r²SCAN run on amorphous Ga-Zn oxide (Ga:Zn = 1:5), Zn atom (bonded to 4 O; 3.31 Å from the defect) at interstitial H (charge -1; as H on metal; nearest metals Zn at 1.6 Å, Zn at 2.7 Å, Zn at 2.8 Å, Zn at 3.0 Å and Zn at 3.2 Å) (remark: such values missed their lab check; a learned potential made the glass; usually not the lowest form at this charge; includes a lasting rearrangement of the glass) finished: electric quadrupole interaction constant C_Q(⁶⁷Zn) = -21.2 MHz, EFG asymmetry parameter η = 0.24
B2GP-PLYP-D3(BJ)//ωB97X-D3(BJ) run on reaction AlClI(g) → AlCl(g) + I(g) (remark: not checked against measurements) finished: ΔE_diss(0 K) = 1.62 eV
HSE06 run on HfO2 [Pca21], C on O's site, charge +3, spin 1/2, on the O site with 4 Hf at a mean 2.18 Å, about C1 symmetry, nucleus: C with 2 O at 1.39 Å and 3 Hf at 2.25 to 2.74 Å, part of the defect and with the most spin (remark: the electron may be partly the host's own) finished: principal ¹³C hyperfine coupling constant of smallest magnitude = 14.3 MHz, middle principal component of the carbon-13 HFC tensor (ordered by magnitude) = 17.8 MHz, largest-magnitude principal value of the ¹³C hyperfine tensor = 211 MHz, core polarisation term of the ¹³C isotropic HFCC = -73.1 MHz
r²SCAN run on CoSi2 [Fm-3m], fluorite-type structure, in biaxial tension in (100), equal strains in the plane, free along its normal finished: biaxial modulus in the linear elastic regime = 230 GPa